Simulation summary

formula  symmetry  case  theory  remark  isotropic hyperfine parameter a for ¹⁷O [MHz]  anisotropic ¹⁷O hyperfine coupling constant b (A∥ = a + 2b) [MHz]  e²qQ/h for ¹⁷O [MHz]  Voronoi spin population of the atom [electrons]
monoclinic HfO2  P21/c  Lu on Hf's site, charge 0, spin 1/2, about C1 symmetry, nucleus: O with 2 Hf at 2.00 to 2.09 Å and 1 Lu at 2.14 Å, 2.86 Å from the atom with the most spin  PBEsol on HSE06 geometries  a lower, rearranged state exists  -4.24  -7.31  1.16  0.046
monoclinic zirconia  -  (Si_Zr–V_O) defect complex, charge -1, spin 1/2, on the O site with 3 Zr at a mean 2.09 Å, about C1 symmetry, nucleus: O with 3 Zr at 2.06 to 2.12 Å, 2.89 Å from the atom with the most spin  PBEsol on HSE06 geometries  -  -28.2  -2.99  0.79  0.037